When Ag14 Te1 (P4/nmm) is calculated with r2SCAN+rVV10, the magnetic moment is 0.00 μB/atom.
When Cr3 Te4 (P3̄m1) is calculated with r2SCAN+rVV10, the volume is 24.7 Å³/atom.
We ran r2SCAN+rVV10 on Mg2GeSe4 (I-4) and found that its formation energy is -0.92 eV/atom.
When O30 U1 W9 (Pmma) is calculated with HSE06, the volume is 14.2 Å³/atom.
We ran r2SCAN, against HSE06's band edges on a Sb atom occupying a Te lattice site in Cu2 Nb2 O2 Rb3 Te6 Tl1 (P1̄) and found that its defect's deepest level, from the nearer band edge is 0.95 eV and its defect's acceptor level, above the valence-band top is 0.95 eV.
We ran r2SCAN on Au2 Dy2 Sn1(101) (P4₂/mnm) and found that its adsorption energy of whole N2 in r2SCAN is -0.64 eV.
We ran r2SCAN on the (211) surface of Ag2ZnSnS4 (I-4) and found that its surface energy is 0.52 J/m2.
When C1 Ge11 Li1 Mn11 O36 (P1) is calculated with HSE06 (remark: the magnetic order is undecided), the largest atomic moment is 4.23 μB, the magnetisation is 0.07 T and the lead of parallel spins over the best other order is -18 meV per magnetic atom.
We ran HSE06 on sulvanite-type Cu3TaSe4 (P-43m) and found that its calculated least direct gap is 3.03 eV.
We ran HSE06 on Hf4 O24 Sr6 Ti5 (Cm) and found that its calculated band gap is 3.60 eV.
We ran r2SCAN on B5 Ir2 Nb1 Ti1(101̄2) (P3̄m1) and found that its work function is 4.51 eV.
When In8 Pb1 Se20 Zn6 (I4̄) is calculated with r2SCAN+rVV10, the formation energy is -0.68 eV/atom.